At the DFT-r2SCAN level, an O atom (bonded to 2 In and 1 Zn at 1.89 to 2.07 Å) in amorphous InGaZnO4 of low density (4.75 g/cm³) (defect-free, quenched sample 7) (remark: such values missed their lab check; a learned potential made the glass) shows a quadrupole coupling C_Q of ¹⁷O of 5.28 MHz and a field-gradient asymmetry η of 0.84. At the RPBE//rev-vdW-DF2 level, AlH3(N(CH3)3) adsorbed on Al-terminated θ-CuAl2(001) precovered with 2.2 acac per nm² (1.83 nm² cell, acac: acetylacetonate) (remark: the same calculation in rev-vdW-DF2 missed its lab check on clean surfaces; the surface itself rearranges; the layer rearranges into a higher form than its reference, and a lower one may exist; the layer has a lower arrangement that the search missed) shows an adsorption energy (negative if bound) of 0.49 eV. At the a collision-limit estimate on CCSD(T)//PBE0-D3(BJ) level, the gas-phase reaction HfCl3(OtBu) → HfCl3 + OtBu (remark: not checked against measurements) shows a log10 of an upper bound on the high-pressure rate constant in s⁻¹ (200 °C) of -40.7, a log10 of an upper bound on the high-pressure rate constant in s⁻¹ (300 °C) of -30.2 and a log10 of an upper bound on the high-pressure rate constant in s⁻¹ (400 °C) of -22.9. At the RPBE on rescaled rev-vdW-DF2 geometries level, a substitutional tungsten impurity on a host site 0.7 Å below the stepped (321) face of molybdenum (remark: the same calculation in rev-vdW-DF2 missed its lab check on pure metals) shows a substitution energy (W taken from solid W, Mo returned to solid Mo) of 0.17 eV and a segregation energy (from the like site 4.0 Å deep, negative if this site is favored) of 0.16 eV. At the DFT-r2SCAN level, O-deficient site (V_O) with added S close to the a-HfO2/a-In2O3 interface (0.6 Å deep in a-In2O3, measured from interface 1) (remark: one site in one model; shallow levels aren't counted; the passivant doesn't stay bonded at the defect; includes a wider rearrangement of the stack) shows a stable charge with the Fermi level at the VBM of amorphous In2O3 of 4 e and a stable charge with the Fermi level at the CBM of amorphous In2O3 of 0.00 e. At the B3LYP-D4/C-PCM level, the fifth intermediate in the aqueous cleavage of the Si-N bond of Si(NH2)3-N(SiH3)2 (a cluster model of silicon nitride) by water (helped by HF) (3 further explicit waters, etchant at 1 mol/L, associative path; at this point: adduct) shows a Si-N distance (bond to the leaving group) of 1.821 Å. According to r2SCAN+rVV10, polar orthorhombic (Pca21) Hf0.5Zr0.5O2 with Al on 6.25% of the cation sites and Ta on 6.25% of the cation sites (stress-free, one quasi-random Hf14Zr14Al2Ta2O64 cell, uniform polarization reversal with oxygen crossing the cation planes, through Pbcm) (remark: not checked against measurements) has a switching barrier of 143.3 meV per formula unit, an energy of the reversed state relative to the start, with the dopants left in place of 3.3 meV per formula unit and a spontaneous polarization (half the charge switched along c) of 74.1 μC/cm². At the r2SCAN+rVV10 level, the reaction HF(g) → HF(surface, split or whole) on restructured amorphous Si3N4 surface bearing NH2 and NH following uptake of 1.7 HF per nm² (surface unit cell of 1.16 nm²) (remark: not checked against measurements; a rebuilt layer, which a real surface needn't reach; its edge-sharing tetrahedra may be unusually reactive; one patch of a glass that a learned potential made) shows a mean reaction energy (from zero up to this coverage) of -2.76 eV and a mean reaction energy (from 0.9 per nm² up to this coverage) of -2.62 eV. According to r2SCAN+rVV10, the reaction O-HfI3* + H2O → O-HfI2(OH)* + HI (co-reactant's ligand exchange; following O-H* + HfI4 → O-HfI3* + HI; the grafted Hf is bonded to two O and one OH of the surface) on hydroxylated monoclinic-phase HfO2 (-111), OH site density 2.3 per nm² terminal plus 2.3 per nm² bridging (surface cell area 1.31 nm²) has a length of the new Hf-O bond in the product of 1.91 Å. At the DFT (LDA) level, R-type 2L-MoS2 in a sliding-induced stacking transition from AbA BcB to AbA CaC (compressive normal stress of 2 GPa across the layers, letters run bottom to top, capital letters denote anions) (remark: not checked against measurements) shows an energy of a shear domain wall (Frenkel-Kontorova model) of 1.435 eV/nm, an energy of a tensile domain wall (Frenkel-Kontorova model) of 2.311 eV/nm and a width of a tensile domain wall (Frenkel-Kontorova model) of 4.30 nm. According to LAK on r2SCAN geometries, an O atom (of a hydroxyl; neighbours In at 2.12 Å (which has 5 O), Zn at 2.24 Å (5 O), In at 2.28 Å (6 O); H at 1.009 Å; 1.01 Å from the defect) at interstitial H (charge +1; as a hydroxyl; nearest metals Zn at 2.5 Å, In at 2.7 Å, In at 2.7 Å, In at 2.7 Å and Zn at 2.9 Å) in amorphous indium gallium zinc oxide with an atomic ratio of In:Ga:Zn = 2:1:3 (remark: such values missed their lab check; a learned potential made the glass; includes a lasting rearrangement of the glass; the sign means little, as η is near 1) has a quadrupole coupling C_Q of ¹⁷O of -4.61 MHz and a field-gradient asymmetry η of 0.73. At the PBEsol ΔSCF on r2SCAN+rVV10 geometries level, a C atom (bonded to H, 2 C and Hf; one of 5 alike) of intact adsorbed HfCp(NMe2)3 on adsorbate-free W (110) facet (0.88 nm⁻² coverage) (remark: its lab check passed, but had no case like this; the hole is probably overscreened in this small cell; a charge-transfer final state, so the main line may lie higher) shows a core-level C 1s binding energy (from the Fermi level, calibrated to one measured line) of 285.20 eV. According to rev-vdW-DF2, substitutional Fe on the W site in freestanding 2H-WSe2 monolayer (remark: its spin or shape changed in this method; such values missed their lab check) has a transition level above valence band (+1/0) of 0.30 eV, a transition level below conduction band (+1/0) of 1.30 eV, a transition level relative to the vacuum level (+1/0) of -5.02 eV, a transition level above valence band (0/-1) of 1.23 eV, a transition level below conduction band (0/-1) of 0.37 eV and a transition level relative to the vacuum level (0/-1) of -4.08 eV. At the DFT-r2SCAN level, diffusion of the Al self-interstitial along the coincidence interface of Al3Sc(111) with Ti(0001) (1:4 lattice match, 0° rotation, strains of -1.6% and -1.6% in Ti) (remark: this method missed its lab check; an idealized interface; metastable, as the host can rebuild around the defect) shows a migration barrier (along [10-1]) of 0.12 eV, a migration barrier (along [-12-1]) of 0.12 eV, a migration barrier in the easiest direction minus the bulk's of 0.05 eV and a migration barrier in the easiest direction minus the bulk's, plus the segregation energy of -0.71 eV. According to transition-state theory on rev-vdW-DF2//r2SCAN+rVV10, the etch step *IrO + *O → IrO2(g) (the Ir is an adatom, and takes O from the terrace) on Ir(111) with 8.8 O per nm² on its terrace (1.02 nm² cell) (remark: not checked against measurements; a higher saddle may lie on the way; the products lie above the transition state) has a log10 of the rate constant of crossing the barrier in s⁻¹ (25 °C) of 9.2, a log10 of the rate constant of crossing the barrier in s⁻¹ (250 °C) of 10.7 and a log10 of the rate constant of crossing the barrier in s⁻¹ (600 °C) of 11.6. According to ωB97M-V/SMD//B3LYP-D4, aqueous Si–Si hydrolysis of the silicon model cluster Si(OH)3–SiH2OH (associative reaction in pure water with 3 more waters included explicitly) (remark: this method missed its lab check) has a Gibbs energy of the reactant complex relative to the separated reactants (25 °C) of 5.6 kJ/mol, a Gibbs energy of the first intermediate relative to the separated reactants (adduct, 25 °C) of 85.1 kJ/mol, a Gibbs energy of the second intermediate relative to the separated reactants (adduct, 25 °C) of 45.9 kJ/mol, a Gibbs energy of the third transition state relative to the separated reactants (Si-Si breaks and H transfer, 25 °C) of 106.6 kJ/mol, a Gibbs energy of the third intermediate relative to the separated reactants (with the bond broken and a new group on the center, 25 °C) of 57.9 kJ/mol and a Gibbs energy of the fourth transition state relative to the separated reactants (3 H transfers, 25 °C) of 73.6 kJ/mol. According to transition-state theory on PBE0-D3(BJ), the gas-phase reaction SiMe3(NEtMe) → SiMe3(NHMe) + C2H4 (remark: not checked against measurements) has a log10 of the high-pressure rate constant in s⁻¹ (200 °C) of -16.9, a log10 of the high-pressure rate constant in s⁻¹ (300 °C) of -11.6 and a log10 of the high-pressure rate constant in s⁻¹ (400 °C) of -7.9. At the ωB97M-V//ωB97X-D3(BJ) level, the gas-phase ion-pair formation e⁻ + LaCl3(AsH3) → LaCl2(AsH3)⁺ + Cl⁻ + e⁻ (remark: not checked against measurements) shows a thermochemical threshold energy at 0 K of 7.24 eV. According to r2SCAN with HSE06 band edges, antimony incorporated on the aluminum sublattice in Al7 In1 N8 (space group Cm, no. 8) (ordered alloy, substitution at a 2a site surrounded by 4 nitrogen atoms on average 1.91 Å away, with antimony and aluminum chemical potentials of -0.5 and -3.06 eV referenced to the pure elements) (remark: the defect may not keep this charge in a larger cell; not checked against measurements) has a formation energy with Fermi level at valence band top (charge -2) of 13.19 eV and a formation energy with Fermi level at valence band top (charge -3) of 18.36 eV. According to r2SCAN with a full core hole, an O atom (neighbours Zn at 1.90 Å (which has 4 O), In at 2.10 Å (6 O), In at 2.16 Å (6 O)) in amorphous indium gallium zinc oxide with an atomic ratio of In:Ga:Zn = 5:1:6 (undefected host, quenched structure no. 2, broadening width 1 eV, energies corrected to reproduce the experimental peak in ZnO) (remark: such values missed their lab check; a learned potential made the glass) has an onset of the O K-edge absorption (where the cross-section reaches 0.25 Mb) of 531.37 eV, a centroid of the O K-edge absorption (over 528 to 548 eV) of 538.23 eV, a peak energy of the O K-edge absorption (1st of 2 peaks) of 533.6 eV and a peak energy of the O K-edge absorption (2nd of 2 peaks) of 538.2 eV. According to DFT-r2SCAN, oxygen vacancy in TiN(001)/a-Al2O3/TiN(001) stack with 5.2 extra O atoms per nm² (distance to the outermost electrode plane 7.7 Å, interface 2, in am-Al2O3, coordination 4 Al, sheet density 8.6×10¹³ cm⁻²) (remark: one site in one model; only metastable here; includes a wider rearrangement of the stack; a lone defect's would differ; not checked against measurements) has a formation energy at the electrode's Fermi level (against O2 molecules) of 4.50 eV, a scavenging energy to move this site's O into the electrode (negative if favourable) (between the electrode's inner atoms) of 6.00 eV and a scavenging energy to move this site's O into the electrode (negative if favourable) (in a vacancy of N that the electrode already has) of -0.36 eV. According to ωB97M-V//ωB97X-D3(BJ), the product complex of the gas-phase protolysis Ni(CH2CHCH2)Cp + CH3OH → Ni(CH3O)Cp + CH3CHCH2 (multiplicity = 1) (remark: not checked against measurements) has an enthalpy at 298 K relative to the separated reactants of -3.3 kJ/mol. At the ωB97M-V//ωB97X-D3(BJ) level, the O-loss channel forming WOCl2⁻ in DEA to gaseous WO2Cl2 (remark: not checked against measurements) shows a thermochemical threshold energy at 0 K of 4.83 eV. According to harmonic transition-state theory on RPBE//rev-vdW-DF2, Si3H8* → SiH3SiH2SiH2* + H* on O-precovered, Si-terminated tetragonal MoSi2(112) (12.1 O/nm²) (1.24 nm² surface supercell) (remark: the surface itself rearranges; the layer has a lower arrangement that the search missed; may include a further rebuilding of the surface; the saddle is mainly another motion than the bond's breaking) has a log10 of the backward rate constant in s⁻¹ (300 °C, per site at unit coverages) of 3.2. At the RPBE level, a 4-atom Rh cluster on Pt(111) (lowest form found, unreacted with the surface) (remark: the same calculation in r2SCAN+rVV10 missed its lab check) shows a binding energy per atom against isolated adatoms (positive if bound) of 0.46 eV, an energy to detach one atom as an isolated adatom of 0.62 eV, an energy per atom relative to the bulk metal of 0.92 eV, a binding energy per atom against free atoms (positive if bound) of 4.06 eV and an energy to split into adsorbed clusters of 2 and 2 atoms of 0.79 eV. According to HSE06 on r2SCAN+rVV10 geometries, HfO2 with the monoclinic P21/c structure and dual cation substitution by Ga (12.5%) and Ta (12.5%) (no applied stress, one SQS realization with cell contents Hf24Ga4Ta4O64) (remark: not checked against measurements) has an energy relative to the polar Pca21 phase of -69.7 meV per formula unit. According to transition-state theory on r2SCAN+rVV10, GeH4 adsorbed on amorphous Si2N2O with 1.7 NH2, 3.4 OH and 3.4 NH per nm² (1.18 nm² cell) (remark: not checked against measurements; one patch of a glass that a learned potential made; the slab has a lower form) has a Arrhenius activation energy of molecular desorption (250 °C) of 0.18 eV, a log10 of the prefactor of molecular desorption in s⁻¹ (250 °C) of 14.2, a log10 of the rate constant of molecular desorption in s⁻¹ (150 °C) of 12.1, a log10 of the rate constant of molecular desorption in s⁻¹ (250 °C) of 12.5, a log10 of the rate constant of molecular desorption in s⁻¹ (350 °C) of 12.8 and a log10 of the rate constant of molecular desorption in s⁻¹ (450 °C) of 12.9. According to r2SCAN + Kubo-Greenwood on PBEsol geometries, randomly placed C atoms on Si sites in Ni1 Si1 (space group Pnma, no. 62) (12% of Si sites, equivalent to 6.2 per 100 total lattice sites, no thermal vibrations, isotropic average) (remark: not checked against measurements; over 15% unsure, as the sampled cells differ) has a residual resistivity of 57.0 μΩ cm and a residual resistivity per defect concentration of 9.1 μΩ cm per % of sites. At the B2GP-PLYP-D3(BJ)//ωB97X-D3(BJ) level, the splitting of a free SiCl2(NH2) molecule into neutral SiCl(NH2) and Cl fragments (remark: not checked against measurements) shows a bond dissociation energy at 0 K of 2.70 eV. According to r2SCAN on r2SCAN+rVV10 geometries, Sr in place of Hf at the 180° domain wall on (010) in polar orthorhombic (Pca21) HfO2 (with the tetragonal pattern reversed and the polar layers in register, which is locally Pbca, charge -2, defect at (0, 0, 0) of the non-polar parent's cell, one defect per 53 Å² of wall) (remark: not checked against measurements; uncorrected for its images' field, which can attract the wall) has a binding energy to the wall (positive if they attract) of 0.108 eV and a size of its energy difference between the two domains of 0.000 eV. According to DFT-HSE06, oxygen vacancy near the a-Al2O3/a-InGaZnO4 interface (d = 5.1 Å from interface 2 into a-InGaZnO4, first shell 2 In / 2 Zn) (remark: one site in one model; shallow levels aren't counted; includes a wider rearrangement of the stack; a lower structure may be missing) has a stable charge across the gap of amorphous InGaZnO4 of 2 e. At the HSE06 on r2SCAN geometries level, an O vacancy (charge +1) in amorphous In-Zn-O with In:Zn = 1:5 (remark: not checked against measurements; a learned potential made the glass; such forms are almost never the stable ones; most sites may ionize in a larger cell) shows a standard deviation of the whole ESR pattern from In, Ga and H hyperfine splittings (mean over 11 sites) of 120.6 mT, a standard deviation of the whole ESR pattern from In, Ga and H hyperfine splittings (lowest of 11 sites) of 2.6 mT, a standard deviation of the whole ESR pattern from In, Ga and H hyperfine splittings (highest of 11 sites) of 425.8 mT and a scatter (1σ) of the standard deviation of the whole ESR pattern from In, Ga and H hyperfine splittings (over 11 sites) of 146.9 mT.